DFT results

At the rev-vdW-DF2 level, Mo((CH₃)₃CN)2(N(CH₃)₂)2* → Mo((CH₃)₃CN)2(N(CH₃)₂)* + N(CH₃)₂* on Mo(321) at an Si precoverage of 5.4 nm⁻² (simulation cell of 1.67 nm² in the surface plane) (remark: this method missed its lab check on clean surfaces' barriers) shows a transition-state energy relative to the adsorbed reactant of 0.08 eV, a TS energy vs. gas-phase reactant of -2.81 eV and an E_TS(covered) − E_TS(clean), both relative to the gas phase of 1.62 eV.
At the rev-vdW-DF2 level, the formation of HCO* and H* from HCHO* on the Ir(111) slab with EtCp preadsorbed at a surface density of 1.9 nm⁻² (simulation cell of 1.61 nm² in the surface plane) (remark: this method missed its lab check on clean surfaces' barriers; the saddle is mainly another motion than the bond's breaking) shows a transition-state energy relative to the adsorbed reactant of 0.13 eV and an E_a,rev (from separately adsorbed products) of 0.56 eV.
According to r2SCAN+rVV10//rev-vdW-DF2, the reaction Sc(Me-amd)Cp2* → ScCp2* + Me-amd* on Al/Sc-terminated Al3Sc(111) precovered with 6.9 CH3 per nm² (2.03 nm² cell, Me-amd: N,N'-dimethylacetamidinate) (remark: the same calculation in rev-vdW-DF2 missed its lab check on clean surfaces' barriers; the layer rearranges into a higher form than its reference, and a lower one may exist; DFT didn't follow the whole path) has a transition-state energy relative to the adsorbed reactant of 2.80 eV and a TS energy vs. gas-phase reactant of 2.07 eV.
At the r2SCAN+rVV10//rev-vdW-DF2 level, CCCC(C)O* → CCCCC* + O* on Al/Cu-terminated η2-CuAl(001) (axes b < c < a) (remark: the same calculation in rev-vdW-DF2 missed its lab check; the surface itself rearranges) shows a transition-state energy relative to the adsorbed reactant of 1.20 eV.
At the rev-vdW-DF2 level, H elimination from adsorbed SiH₂Cl₂ to adsorbed SiHCl₂ on Si-terminated CoSi₂(111) carrying 4.0 Cp/nm² (simulation cell of 1.49 nm² in the surface plane) (remark: this method missed its lab check on clean surfaces' barriers; the layer has a lower arrangement that the search missed; the layer rearranges into a higher form than its reference, and a lower one may exist) shows a transition-state energy relative to the adsorbed reactant of 1.19 eV and a TS energy vs. gas-phase reactant of 0.75 eV.
At the RPBE//rev-vdW-DF2 level, the loss of one H atom from adsorbed CH₂CCHCO to the Al/Ru-terminated RuAl(110) surface, leaving CHCCHCO* and H* shows a transition-state energy relative to the adsorbed reactant of 0.10 eV.
According to optB88-vdW//rev-vdW-DF2, the reaction Al(EtCp)Cl2* → AlCl2* + (EtCp)* on Al-terminated NiAl(100) (remark: the same calculation in rev-vdW-DF2 missed its lab check; an adsorbate's ring lies on the surface, and has nearly left its metal) has a transition-state energy relative to the adsorbed reactant of 0.04 eV.
According to r2SCAN+rVV10//rev-vdW-DF2, the reaction Ni(iPr-amd)2* → Ni(CH3CH(CH3)NC(CH2)NCH(CH3)CH3)(iPr-amd)* + H* on Ni/Si-terminated NiSi(111) precovered with 3.9 CH3 per nm² (1.54 nm² cell, iPr-amd: N,N'-diisopropylacetamidinate) (remark: the same calculation in rev-vdW-DF2 missed its lab check on clean surfaces' barriers; an adsorbed state may be short-lived; the surface itself rearranges; the layer rearranges into a higher form than its reference, and a lower one may exist) has a transition-state energy relative to the adsorbed reactant of 1.27 eV.
At the optB88-vdW//rev-vdW-DF2 level, CH₃CHCH₂* → CH₃CCH₂* + H*, Al/Cu-terminated θ-CuAl₂(101) (remark: the same calculation in rev-vdW-DF2 missed its lab check) shows a transition-state energy relative to the adsorbed reactant of 1.20 eV and a TS energy vs. gas-phase reactant of 0.73 eV.
At the optB88-vdW//rev-vdW-DF2 level, Si₂H₆(ads) → SiH₃SiH₂(ads) + H(ads) on acetylacetonate-covered Rh(211) (1.7 ligands/nm²) (1.78 nm² cell, acac: acetylacetonate) (remark: the same calculation in rev-vdW-DF2 missed its lab check on clean surfaces' barriers; it may split as it lands; only an estimate, as no saddle converged) shows a transition-state energy relative to the adsorbed reactant of 1.90 eV.
According to r2SCAN+rVV10//rev-vdW-DF2, the reaction HI* → H* + I* on Ru(0001) precovered with 5.9 C2H5 per nm² (1.02 nm² cell) (remark: the same calculation in rev-vdW-DF2 missed its lab check on clean surfaces' barriers; the barrier may be too low, as DFT didn't follow the whole path) has a transition-state energy relative to the adsorbed reactant of 0.03 eV, an E_a,rev (from separately adsorbed products) of 2.36 eV and a TS energy vs. gas-phase reactant of -0.26 eV.
At the optB88-vdW//rev-vdW-DF2 level, cyclo[CCHCHCHCHCH](ads) → CHCHCHCHCHC(ads) on Co(0001) (remark: the same calculation in rev-vdW-DF2 missed its lab check) shows a transition-state energy relative to the adsorbed reactant of 0.74 eV.
At the rev-vdW-DF2 level, the reaction CHCHCHC* → C2H2* + CHC* on Si/Ti-terminated C54-TiSi2(131) (axes a < b < c) (remark: this method missed its lab check) shows a transition-state energy relative to the adsorbed reactant of 1.93 eV.
At the optB88-vdW//rev-vdW-DF2 level, cleavage of Ti(CH₃)Cl₃* into Ti(CH₃)Cl₂* + Cl* on an Al₃Ti(110) slab terminated by Al and pre-covered by 7.1 CH₃ per nm² (simulation cell of 1.4 nm² in the surface plane) (remark: the same calculation in rev-vdW-DF2 missed its lab check on clean surfaces' barriers; an adsorbed state may be short-lived; the layer has a lower arrangement that the search missed; the surface itself rearranges; the layer rearranges into a higher form than its reference, and a lower one may exist; the search may have missed a lower arrangement of the layer; the layer is metastable; a lower path may have been missed; only an estimate, as no saddle converged) shows a transition-state energy relative to the adsorbed reactant of 1.72 eV.
At the optB88-vdW//rev-vdW-DF2 level, H loss from Si₂H₆* to give SiH₃SiH₂* and H* on the Si-terminated (112) facet of tetragonal-phase MoSi₂ already carrying 8.1 Cl adatoms per nm² (simulation cell of 1.24 nm² in the surface plane) (remark: the same calculation in rev-vdW-DF2 missed its lab check on clean surfaces' barriers; the surface itself rearranges; the layer has a lower arrangement that the search missed; the saddle has no imaginary mode on a rigid slab; the layer rearranges into a higher form than its reference, and a lower one may exist; may include a further rebuilding of the surface) shows a transition-state energy relative to the adsorbed reactant of 0.93 eV.
According to r2SCAN+rVV10//rev-vdW-DF2, the reaction HfCpCl* → Hf(Cp)* + Cl* on Si-terminated HfSi(210) (axes b < c < a) (remark: the same calculation in rev-vdW-DF2 missed its lab check) has a transition-state energy relative to the adsorbed reactant of 1.39 eV.